Computed values

amorphous-phase Ga2O3, O atom (neighbours Ga at 1.89 Å (which has 5 O), Ga at 2.05 Å (5 O), Ga at 2.07 Å (4 O), Ga at 2.16 Å (5 O); 3.45 Å from the defect) at an O vacancy (charge +2; the missing O was bonded to 3 Ga; nearest metals Ga at 2.4 Å, Ga at 2.5 Å, Ga at 2.6 Å, Ga at 3.5 Å and Ga at 3.5 Å), broadening of 1 eV, energy axis shifted so the ZnO peak matches experiment
functional: LAK with a full core hole on r2SCAN geometries
remark: not checked against measurements; a learned potential made the glass; includes a lasting rearrangement of the glass
O K-edge absorption cross section at the 1st of 3 peaks: 1.13 Mb
oxygen K-edge photoabsorption cross section at peak 2 of 3: 0.67 Mb
O K-edge XAS peak height (absolute cross section, 3rd of 3 peaks): 0.95 Mb

InAl7N8 (Cm), yttrium substitutional on indium, ordered phase of the alloy
functional: r2SCAN with HSE06 band edges + a polaron self-interaction correction
remark: less sure for a partly filled d or f shell; the host's gap may be too narrow
(+/0) donor level above the valence band: 0.59 eV
(+/0) donor level below the conduction band: 3.94 eV

pseudomorphic iron on zinc (0001)
functional: RPBE
remark: the same calculation in r2SCAN+rVV10 missed its lab check on wetting
layer 1 addition energy per atom, relative to the equilibrium bulk metal (negative: wets): 0.94 eV
incremental formation energy per atom of layer 2 vs. unstrained bulk metal: -0.02 eV
incremental formation energy per atom of layer 3 vs. unstrained bulk metal: 0.12 eV
Δγ = (E_ML/sub − E_sub − N E_bulk)/A: 2.43 J/m^2
binding energy per atom of the first monolayer relative to free atoms (positive = bound): 3.33 eV
burial energy per atom of the first monolayer, below the substrate's top layer: -0.63 eV

Co-doped tetragonal (P42/nmc) ZrO2 with Co on 6.25% of cation sites and compensating vacancies on 3.12% of O sites, zero stress, one Zr30Co2O62 special quasirandom structure (SQS)
functional: r2SCAN+rVV10
remark: not checked against measurements
average ion-clamped dielectric constant ε_∞: 5.06

zinc-blende InP (F-43m), Sb on In's site, neutral
functional: DFT (PBEsol)
remark: from a small supercell, whose images affect the defect strongly; the force constants are rough
isotropic on-site force constant of Sb: 7.7 eV/Å²

oxidative attack of aqueous HO2⁻ on the Si–Sn bond of the SiH3–SnH3 cluster model of SiGeSn, 3 additional explicit water molecules, 1 M etchant, stepwise oxidation
functional: r2SCAN-D4/SMD//B3LYP-D4
remark: this method missed its lab check
ΔG of the reactant complex vs. separated reactants (25 °C): 18.2 kJ mol⁻¹
ΔG‡(TS1) vs. separated reactants (Si–O formation, 25 °C): 30.7 kJ mol⁻¹
ΔG_IM relative to the sum of the isolated reactants (adduct intermediate, T = 25 °C): 14.5 kJ mol⁻¹
ΔG(TS2) vs. separated reactants (Sn–O forming, Si–Sn and O–O breaking, H transfer, 25 °C): 11.3 kJ mol⁻¹
ΔG of the product complex vs. separated reactants (25 °C): -405.4 kJ mol⁻¹

aqueous cleavage of the Ge-Ge bond of GeH2(GeH3)-GeH3 (a cluster model of germanium) by HO2⁻ (keeping its O-O bond), reactants plus 3 explicit H2O, etchant conc. 1 M, direct non-adduct route
functional: ωB97M-V/C-PCM//B3LYP-D4
remark: this method missed its lab check; the change with temperature is unreliable; ωB97M-V's barriers for Ge and SiGe are far above those from measured etch rates
log10 of the reaction rate per bond in 1/s from the Eyring equation at 80 °C with 1 M etchant: -3.2

N on O's site in a stack of monoclinic HfO2(010) between TiN(001) electrodes, 2.1 Å from the electrode's outer plane at interface 1, at a site bonded to 3 Hf + 1 Ti, 9.4×10¹³ per cm²
functional: DFT (r2SCAN)
remark: one site in one model; includes another atom's leaving its site
Bader charge transfer from defect to electrode, in electrons gained by the electrode: -0.36
shortest bond length of the N atom, to Ti: 1.9 Å
nitrogen Bader charge: -1.57 e

C (Fd-3m), interstitial Cu, charge +1, no free-carrier scattering, 1e20 defects/cm³, 300 K, relaxation-time approximation
functional: HSE06 (partly with r2SCAN force constants) + T-matrix and Boltzmann transport
remark: the same calculation in r2SCAN missed its lab check on dopants that give free carriers; may not be converged in the phonon mesh; from a small supercell, whose images affect the defect strongly
phonon frequency at 50% thermal conductivity accumulation: 12 THz
phonon mean-free-path threshold below which 50% of heat conduction occurs: 91 nm

iridium in place of an molybdenum atom in amorphous MoN, arithmetic mean over sites
functional: RPBE on r2SCAN geometries
remark: not checked against measurements; a learned potential made the glass
E_sub with μ_Ir and μ_Mo set to the bulk elements: 1.98 eV

gas-phase reaction Al(CH3CH(CH3)O)(CH3)2 + Si(OH)3(Si(OH)3) → Al(Si(OH)3)(CH3)2 + Si(OH)3(OCH(CH3)2), second reactant: a molecular model of an oxygen vacancy, which is an Si-Si bond; surface modeled: silica
functional: ωB97M-V//ωB97X-D3(BJ)
remark: not checked against measurements; the pair has a much lower bound form, so the molecule may stay on the site instead
ΔH_r(T = 298 K): 22.6 kJ mol⁻¹
reaction free energy ΔG at 100 °C and 1 bar: 17.5 kJ mol⁻¹
reaction free energy ΔG at 200 °C and 1 bar: 16.2 kJ mol⁻¹
reaction free energy ΔG at 300 °C and 1 bar: 14.9 kJ mol⁻¹
reaction free energy ΔG at 400 °C and 1 bar: 13.7 kJ mol⁻¹

amorphous mixed oxide of indium, gallium and zinc in the atomic proportions 4:2:3, O atom (bonded to 2 In, 1 Ga and 1 Zn; 3.75 Å from the defect) at interstitial H (charge +1; as a hydroxyl; nearest metals Zn at 2.5 Å, In at 2.6 Å, Ga at 2.6 Å, In at 3.3 Å and Ga at 3.4 Å)
functional: DFT (r2SCAN)
remark: such values missed their lab check; a learned potential made the glass; includes a lasting rearrangement of the glass
¹⁷O quadrupolar coupling constant C_Q: -2.09 MHz
quadrupolar asymmetry parameter η_Q: 0.22

reaction Ir(acac)3* → Ir(CH3C(O)CC(CH3)O)(acac)2* + H* on Ir(111) precovered with 11.2 Al per nm², 1.61 nm² cell, acac: acetylacetonate
functional: rev-vdW-DF2
remark: the surface itself rearranges; the layer rearranges into a higher form than its reference, and a lower one may exist; the search may have missed a lower arrangement of the layer
TS C···H distance (bond cleavage): 1.71 Å
abs(ν_imag) at the TS, rigid slab: 1267 1/cm
q_ads(TS), net Bader charge: -5.43 e

YCu4Al8 (I4/mmm), r2SCAN structure
functional: r2SCAN + spin-orbit coupling + Boltzmann transport with a constant mean free path
remark: not checked against measurements
transverse orbital magnetoresistance ratio averaged over three axes for field times mean free path of 100 T nm: 3.4 %
transverse orbital magnetoresistance ratio averaged over three axes for field times mean free path of 1000 T nm: 83 %
longitudinal orbital MR (three-axis average, field × mean free path = 100 T nm): 1.6 %
longitudinal orbital MR (three-axis average, field × mean free path = 1000 T nm): 23 %

AlMe2(OiPr) adsorbed on amorphous SiO2 with 4.1 OH per nm², adsorbed without dissociation, 0.69/nm²
functional: ωB97M-V//r2SCAN+rVV10
remark: the same calculation in r2SCAN+rVV10 missed its lab check; one small patch, and a learned potential made the glass; counts from the monomer, though the vapour can be largely dimers; the surface is metastable, as it has a lower form; at best metastable, as a reacted form is lower in r2SCAN+rVV10
ΔE_ads (negative means binding): -1.93 eV

MoHO2F* → MoO2F* + H* on Mo(110)
functional: rev-vdW-DF2
TS Mo···H distance (bond cleavage): 2.83 Å
abs(ν_imag) at the TS, rigid slab: 627 1/cm
q_ads(TS), net Bader charge: -2.15 e
ΔE_ZPE‡ for the forward reaction: -0.05 eV

F-43m GaAs containing 3.4×10²⁰ cm⁻³ of Bi_As defects (1.56% of As sites), non-SOC calculation, ordered array of neutral impurities, host at its undoped r2SCAN lattice constants
functional: LAK on r2SCAN geometries
remark: not checked against measurements
impurity potential seen by electrons 0.43 eV from E_C at a crystal momentum transfer of 0.96 Å⁻¹ (rms matrix element × V_cell): 40 eV Å³

a free-standing (110) film of 10 cation layers cut from rock salt (Fm-3m) MgO, 2×2 cell, with 5 H2O taken up on each face per 50 Å² cell
functional: r2SCAN on r2SCAN+rVV10 geometries
remark: the same calculation in r2SCAN+rVV10 missed its lab check
surface energy per unit area (mean of both faces, relative to the crystal and free H2O at 0 K): -0.7 J/m^2
adsorption energy per H2O relative to the bare film (negative if favorable): -1.969 eV

alpha-GeTe (R3m), Rh on Ge's site
functional: r2SCAN+rVV10
remark: the spin is unsure
number of unpaired spins in charge state -3: 0.0

cleavage of hydrogen from surface-bound COH, with CO and H both staying adsorbed, on θ-CuAl2(001) terminated by aluminum
functional: harmonic transition-state theory on RPBE//rev-vdW-DF2
log10 of the forward rate constant in s⁻¹ at 200 °C: 1.2
log10 of the forward rate constant in s⁻¹ at 300 °C: 3.1
log10 of the forward rate constant in s⁻¹ at 400 °C: 4.5
log10 of the site-normalized backward rate constant in s⁻¹ at unit coverages, 300 °C: 2.8

amorphous mixed oxide of indium, gallium and zinc in the atomic proportions 5:1:6, O atom (bonded to 1 In and 3 Zn; 3.90 Å from the defect) at an O vacancy holding one H (charge -1; as H on metal; the missing O was bonded to 4 In; nearest metals In at 1.7 Å, In at 2.2 Å, In at 2.3 Å, In at 2.6 Å and In at 3.7 Å)
functional: HSE06 on r2SCAN geometries
remark: such values missed their lab check; a learned potential made the glass; it may ionize in a larger cell; metals trap two of the electrons, and in HSE06 such forms are almost never as stable as charge +1; the sign means little, as η is near 1
¹⁷O quadrupolar coupling constant C_Q: 2.08 MHz

bond scission in adsorbed C2H6 to give 2 CH3* on the Hf/N-terminated surface of HfN(100)
functional: rev-vdW-DF2
remark: not checked against measurements; the program warned about an electronic state
reaction energy for separately adsorbed reactants and products: -0.46 eV

N2H4 adsorbate on the N/Ti-terminated TiN(100) facet
functional: optB88-vdW//rev-vdW-DF2
remark: the same calculation in rev-vdW-DF2 missed its lab check
binding energy to the surface (negative if bound): -1.13 eV
ΔE_f [NH3(g)/H2(g) reference]: 0.75 eV

Sb in place of one Si atom 0.5 Å below the Si-terminated tetragonal WSi2(112) surface
functional: rev-vdW-DF2
height h of Sb above the top atoms of the bare surface: -0.01 Å
deviation of the antimony atom from the regular lattice position: 0.51 Å
shortest Sb–Si distance: 2.81 Å
shortest Sb–W distance: 2.85 Å
q_Bader(Sb): -0.06 e
largest atomic displacement in the host lattice: 0.37 Å